1. A-type lanthanum oxide, Y_La–v_O center, in its lowest form at each charge: HSE06 hybrid DFT (remark: not checked against measurements) change in formation energy at a hydrostatic volume change of -1.5% (charge +2, Fermi level at the valence band top) -26 meV, change in formation energy at a hydrostatic volume change of +1.5% (charge +2, Fermi level at the valence band top) 8 meV, change in formation energy at -2% biaxial strain in the (001) plane (charge +2, Fermi level at the valence band top) -142 meV, change in formation energy at +2% biaxial strain in the (001) plane (charge +2, Fermi level at the valence band top) 233 meV, change in formation energy at -1% strain under uniaxial stress along [100] in the most favourable orientation (charge +2, Fermi level at the valence band top) 43 meV, change in formation energy at +1% strain under uniaxial stress along [100] in the most favourable orientation (charge +2, Fermi level at the valence band top) 39 meV
2. splitting of surface-bound IrF into adsorbed iridium and fluorine atoms on Ir(100): r2SCAN+rVV10//rev-vdW-DF2 (remark: this method puts whole depositions too far uphill) reaction energy (each species adsorbed separately) 0.99 eV
3. In-Zn-O in the amorphous phase (In:Zn at. ratio 1:2), O atom (bonded to 2 In and 1 Zn; to 2 In and 2 Zn without the defect; 2.64 Å from the defect) at interstitial H (charge -1; as H on metal; nearest metals Zn at 1.7 Å, In at 2.0 Å, Zn at 2.7 Å, In at 2.8 Å and Zn at 2.9 Å): r2SCAN meta-GGA (remark: not checked against measurements; a learned potential made the glass; usually not the lowest form at this charge; includes a lasting rearrangement of the glass; without the cell's charged background, about 0.2 eV higher per unit of positive charge; with the core hole its sign may differ) initial-state O 1s binding-energy shift (relative to its element's mean in the defect-free film) -0.25 eV, initial-state O 1s binding-energy shift (relative to the same atom without the defect) -0.32 eV
4. hydroxylated (-111) surface of monoclinic HfO2 with 2.3 terminal and 2.3 bridging OH groups per nm², surface Hf atom (bonded to 6 O, and to I of the adsorbate; 1.9 Å below the adsorbate-free surface's top heavy atom) beside intact adsorbed HI, coverage 0.76 per nm²: r2SCAN ΔSCF on r2SCAN+rVV10 geometries (remark: its lab check passed, but had no case like this; its calibration, in a metal, may not carry over; at best metastable, as a reacted form is lower; less sure for a transition metal in a compound) core-level Hf 4f7/2 binding energy (from the vacuum level of the adsorbate-free surface, calibrated to one measured line) 21.48 eV
5. HfS2:As (space group P-3m1) with As substituting 2.08% of S, [As_S] = 6.2×10²⁰ cm⁻³, bulk layered crystal, periodic array of neutral dopants, at the undoped r2SCAN+rVV10 lattice, no spin-orbit coupling: TASK on r2SCAN+rVV10 geometries (remark: not checked against measurements; the valence band edge is ill-defined) theoretical mean energy of the second-lowest minority-spin As p level in the gap (above the valence band edge) 0.88 eV, theoretical bottom of the second-lowest minority-spin As p level in the gap (above the valence band edge) 0.83 eV, theoretical top of the second-lowest minority-spin As p level in the gap (above the valence band edge) 0.92 eV, filling of the second-lowest minority-spin As p level in the gap 0.0 %, share on As of the second-lowest minority-spin As p level in the gap 37 %
6. amorphous multicomponent oxide with In, Ga and Zn cations in a mole ratio of 3:1:1, O atom (bonded to 3 In and 1 Ga at 1.86 to 2.65 Å), defect-free, quenched sample 6: r2SCAN meta-GGA (remark: such values missed their lab check; a learned potential made the glass; the sign means little, as η is near 1) quadrupole coupling C_Q of ¹⁷O 2.21 MHz, field-gradient asymmetry η 0.98
7. reaction Cu(P(CH3)3)(acac)* → Cu(acac)* + P(CH3)3* on Al-terminated θ-CuAl2(001) precovered with 2.7 CH3CH(CH2)CH3 per nm², 1.83 nm² cell, acac: acetylacetonate: harmonic transition-state theory on optB88-vdW//rev-vdW-DF2 (remark: the same calculation in rev-vdW-DF2 missed its lab check on clean surfaces' barriers; the saddle has no imaginary mode on a rigid slab; the surface itself rearranges; the search may have missed a lower arrangement of the layer; may be too fast, as any rise to the separated fragments isn't counted; further bonds break past the saddle) log10 of the reaction probability per collision from the gas (300 °C, if the layer doesn't block it) 0.0
8. reaction Pt(PF3)* → Pt* + PF3* on Si-terminated PtSi(011) (axes b < a < c) precovered with 12.7 Pt per nm², 1.58 nm² cell: r2SCAN+rVV10//rev-vdW-DF2 (remark: the same calculation in rev-vdW-DF2 missed its lab check on clean surfaces' barriers; the surface itself rearranges; the layer rearranges into a lower form than its reference; an adsorbed state may be short-lived; the layer has a lower arrangement that the search missed; the barrier may be far too high, as the path may not begin at the reactant's lowest pose; counts from the reactant's rearranged layer; the top may be too high, as its layer is in a higher form than the reactant's; the layer is metastable; only an estimate, as no saddle converged) activation barrier from the adsorbed reactant 0.42 eV
9. heavily germanium-doped BAs (F-43m, 1.1×10²¹ dopant atoms/cm³ on 3.12% of the arsenic sites), periodic array of neutral dopants, at the undoped r2SCAN lattice, no spin-orbit coupling: r2SCAN meta-GGA (remark: the same calculation in HSE06 missed its lab check) optical effective mass of the holes 0.352 m_e, unscreened plasma energy 2.11 eV
10. zircon-type ZrSiO4, N_O–Y_Zr center, in its lowest form at each charge: r2SCAN meta-GGA (remark: the pair may not be bound; not checked against measurements) transition level above valence band (0/-1) 1.22 eV, pressure coefficient of the transition level's height above the valence band (0/-1) 2 meV/GPa, pressure coefficient of the transition level's depth below the conduction band (0/-1) 26 meV/GPa
11. In-Ga-O in the amorphous phase (In:Ga at. ratio 1:2), O atom (bonded to 1 In and 2 Ga; 3.11 Å from the defect) at an O vacancy (charge 0; the missing O was bonded to 1 In and 2 Ga; nearest metals Ga at 1.5 Å, In at 1.5 Å, Ga at 2.5 Å, Ga at 3.3 Å and In at 3.4 Å): LAK on r2SCAN geometries (remark: such values missed their lab check; a learned potential made the glass) quadrupole coupling C_Q of ¹⁷O 5.22 MHz
12. Ir-substituting Sn at the [001] symmetric tilt Σ5 (310) grain boundary in CsCl-type IrAl, substituting on the most compressed Ir site, one solute atom per 0.85 nm²: r2SCAN meta-GGA (remark: not checked against measurements) segregation energy from a substitutional site in bulk IrAl (negative if bound) -0.79 eV
13. C-type yttrium oxide, F_O–F_O center, charge +1, spin 1/2, about C1 symmetry, nucleus: Y with 5 O at 2.21 to 2.35 Å and 1 F at 2.49 Å, 4.07 Å from the atom with the most spin, mean of 2 alike: PBEsol on HSE06 geometries (remark: this charge is never the stable one) net spin on the atom (in its Voronoi cell) 0.121 electrons
14. clean Si(001)-2×1, reaction GeH3SiH3(g) → GeH2SiH3* + H* (dissociative adsorption) at neighbouring atoms of two dimers in one row (bare Si and bare Si), 2.36 nm² cell: transition-state theory on rev-vdW-DF2//r2SCAN+rVV10 (remark: r2SCAN+rVV10 missed its lab check on barriers) log10 of the rate of crossing the barrier in s⁻¹ (from the gas at 1 Torr, per free site, 400 °C) 3.7, log10 of the rate of crossing the barrier in s⁻¹ (from the gas at 1 Torr, per free site, 600 °C) 3.0, log10 of the rate of crossing the barrier in s⁻¹ (from the gas at 1 Torr, per free site, 800 °C) 2.7, log10 of the rate of crossing the barrier in s⁻¹ (from the gas at 1 Torr, per free site, 1000 °C) 2.4, log10 of the rate constant of crossing the barrier in s⁻¹ (from the adsorbed state, 400 °C) 10.0, log10 of the rate constant of crossing the barrier in s⁻¹ (from the adsorbed state, 600 °C) 10.4
15. amorphous In-Ga-Zn oxide (In:Ga:Zn = 1:3:6), Zn atom (neighbours O at 1.96, 1.98, 2.07 and 2.24 Å; H at 1.68 Å; nearest metal Zn at 2.74 Å; 1.68 Å from the defect) at two interstitial H from a split H2 (charge 0; as one H on metal and a hydroxyl; the metals nearest to either H are Zn at 1.7 Å, Zn at 1.8 Å, Ga at 2.3 Å, Zn at 2.5 Å and In at 2.7 Å): HSE06 ΔSCF on r2SCAN geometries (remark: not checked against measurements; a learned potential made the glass) core-level Zn 2p binding-energy shift (relative to its element's mean in the defect-free film) -0.12 eV
16. alpha-quartz SiO2 (P3221), F on O's site next to Mg on Si's site, in its lowest form at each charge: HSE06 hybrid DFT (remark: the supercell may bias an open shell's anisotropy; not checked against measurements) slope of the formation energy with tensile biaxial strain in the (001) plane (charge 0) -55 meV/%, slope of the formation energy with tensile strain under uniaxial stress along [100] (charge 0, minimum over orientations) -39 meV/%, slope of the formation energy with tensile strain under uniaxial stress along [100] (charge 0, maximum over orientations) -4 meV/%
17. beta-gallium oxide (C2/m), N_O–Zn_Ga center, charge +3, spin 1/2, on the Ga site with 4 O at a mean 1.84 Å and the O site with 3 Ga at a mean 1.91 Å, about Cs symmetry, nucleus: Ga with 6 O at 1.86 to 2.25 Å, 2.62 Å from the atom with the most spin: r2SCAN on HSE06 geometries net spin on the atom (in its Voronoi cell) 0.007 electrons
18. Ge(111) with a full top-site Cl termination (one Cl per top Ge atom) after adsorbing 6.4 Cl per nm², 1.25 nm² cell: r2SCAN+rVV10 (remark: a rebuilt layer, which a real surface needn't reach; this method missed its lab check on level shifts) shift of the vacuum level from the unmodified surface (against the potential deep in the slab) -0.05 eV
19. clean (111) surface of aluminum, band of the symmetric C-H stretch of CH3 bonded to Si (3 modes per cell) at the reacting site after the step SiMe3(NMe2) → SiMe3* + NMe2*, 1.1 nm² cell: DFT (PBEsol) (remark: such values missed their lab check in r2SCAN+rVV10; the product may have lower forms) harmonic wavenumber (intensity-weighted mean) 2930 cm-1
20. 2H-MoTe2 (P63/mmc) with Sn on 4.17% of the Mo sites (5.4×10²⁰ cm⁻³), bulk layered crystal, periodic array of neutral dopants, at the undoped r2SCAN+rVV10 lattice, no spin-orbit coupling: TASK on r2SCAN+rVV10 geometries (remark: not checked against measurements) magnetic moment per dopant 2 μB, magnetic moment on Sn -0.03 μB, magnetic moment on Sn's neighbors -0.16 μB
21. amorphous multicomponent oxide with In, Ga and Zn cations in a mole ratio of 3:2:1, Zn atom (neighbours O at 2.00, 2.05, 2.06 and 2.09 Å; H at 1.70 Å; nearest metal Ga at 3.07 Å; 1.7 Å from the defect) at interstitial H (charge -1; as H on metal; nearest metals Zn at 1.7 Å, Zn at 1.8 Å, Ga at 3.1 Å, Zn at 3.1 Å and Ga at 3.2 Å): r2SCAN meta-GGA (remark: such values missed their lab check; a learned potential made the glass; usually not the lowest form at this charge) quadrupole coupling C_Q of ⁶⁷Zn 17.4 MHz, field-gradient asymmetry η 0.52
22. an As dangling bond (backed by one As, one Ga and one In) near the interface of Al2O3 on As-terminated In0.5Ga0.5As(001), 1.3 Å into the In0.5Ga0.5As from interface 1, the upper As-terminated (001) face of In0.5Ga0.5As against Al2O3, total charge 0, reaction: among the atoms of As-H + HCl, a step that breaks As-H and As-H and forms H-H: r2SCAN meta-GGA (remark: one path at one site in one model; a more direct path may be much lower; only H's modes are counted, with one too many at the saddle; not checked against measurements) zero-point correction to the forward barrier (with hydrogen) -0.038 eV, zero-point correction to the forward barrier (with deuterium) -0.027 eV, zero-point correction to the reverse barrier (with hydrogen) 0.012 eV, zero-point correction to the reverse barrier (with deuterium) 0.008 eV, zero-point correction to the reaction energy (with hydrogen) -0.049 eV, zero-point correction to the reaction energy (with deuterium) -0.035 eV
23. an intermediate of the gas-phase ligand exchange Ni(CH2CHCH2)Cp + SiF4 → NiCpF + SiF3CH2CHCH2, singlet, with both the old and the new bonds: ωB97X-D3(BJ) entropy at 298 K and 1 bar relative to the separated reactants -168.8 J/(mol K), total Hirshfeld charge on the first reactant's atoms 0.39 e
24. a free-standing (101) film of 5 cation layers cut from tetragonal (P42/nmc) Hf0.5Zr0.5O2, indexed on a 3.6 × 3.6 × 5.2 Å cell, Hf and Zr in alternate planes, with 3 H2O taken up on each face per 45 Å² cell: r2SCAN+rVV10 (remark: not checked against measurements; it may have no barrier to the lower form; only metastable) energy above the lowest structure found for this film 25 meV per cation
25. bare Mo(110) slab, one impact of a neutral 25 eV Ne atom, incident along the normal, aimed at a point 0.1 Å from the highest Mo atom, on a line that passes 0.10 Å from Mo at the top and 1.47 Å from Mo 2.1 Å below the top, slab at 0 K, depths below the host's highest atom, negative above it: r2SCAN molecular dynamics (remark: one trajectory, not a mean) gain in potential energy (at 28.7 fs) 1.89 eV, gain in potential energy (at 34.7 fs) 4.02 eV, gain in potential energy (at 40.8 fs) 6.35 eV, gain in potential energy (at 81.3 fs) 9.18 eV, gain in potential energy (at 290.6 fs) 5.86 eV
26. amorphous multicomponent oxide with In, Ga and Zn cations in a mole ratio of 2:1:1, O atom (bonded to 1 In, 1 Ga and 1 Zn; 3.08 Å from the defect) at an O vacancy (charge +2; the missing O was bonded to 2 In, 1 Ga and 1 Zn; nearest metals In at 2.1 Å, Ga at 2.4 Å, In at 2.7 Å, Zn at 2.7 Å and In at 3.5 Å): HSE06 on r2SCAN geometries (remark: such values missed their lab check; a learned potential made the glass) quadrupole coupling C_Q of ¹⁷O 5.24 MHz
27. the reaction Zr(CH3)Cp2* → Zr(CH3)(Cp)* + (Cp)* on Al-terminated D023-ZrAl3(110): r2SCAN+rVV10//rev-vdW-DF2 (remark: the same calculation in rev-vdW-DF2 missed its lab check; the barrier may be far too high, as the path may not begin at the reactant's lowest pose) activation barrier from the adsorbed reactant 0.82 eV
28. InGaZnO4 (amorphous, quench rate = 3 K/ps), O atom (bonded to 1 In and 2 Ga; 3.44 Å from the defect) at an O vacancy (charge +2; the missing O was bonded to 1 In and 1 Ga; nearest metals In at 2.3 Å, Zn at 2.9 Å, Ga at 3.1 Å, In at 3.2 Å and In at 3.3 Å): HSE06 on r2SCAN geometries (remark: such values missed their lab check; a learned potential made the glass; includes a lasting rearrangement of the glass) quadrupole coupling C_Q of ¹⁷O -3.83 MHz
29. an N vacancy with added F near the interface of Al2O3 on Al0.25Ga0.75N(0001), 1.5 Å into the Al0.25Ga0.75N from interface 1, the Ga face, (0001), of Al0.25Ga0.75N against Al2O3: HSE06 hybrid DFT (remark: one site in one model) net spin moment (charge state +2) 0.00 μB, length of the F atom's shortest bond, to Al (charge state +2) 1.914 Å, intrinsic atomic orbital (IAO) charge of the F atom (charge state +2) -0.46 e
30. zinc-blende gallium phosphide, Ge_P center, net spin 1 μB at charge 0 and 0 μB at charge -1: r2SCAN meta-GGA (remark: depends on the cell's size; such values missed their lab check) relaxation energy (charge 0, from the geometry of charge -1) 0.06 eV, Huang Rhys factor (charge 0, from the geometry of charge -1) 2.6, effective phonon energy (charge 0, along the 0/-1 configuration coordinate) 18 meV, relaxation energy (charge -1, from the geometry of charge 0) 0.09 eV, Huang Rhys factor (charge -1, from the geometry of charge 0) 3.2, effective phonon energy (charge -1, along the 0/-1 configuration coordinate) 24 meV
31. near-interface Si dangling-bond defect backed by one Si and two O in SiO2 on Si(110), 1.4 Å into the amorphous SiO2 from interface 1, total charge 0, reaction: Si-H + HCl → Si-Cl + H2: HSE06 hybrid DFT (remark: one path at one site in one model; the products have a lower arrangement; not checked against measurements) reverse barrier 1.61 eV, reaction energy (final less initial state) -0.27 eV
32. cassiterite (tin dioxide), Ir_Sn center, in its lowest form at each charge: DD-r2SCAN (remark: not checked against measurements) relaxation volume (charge +1, Fermi level at the valence band top) -5.0 Å³, relaxation volume (charge +1, Fermi level at the conduction band bottom) 3.6 Å³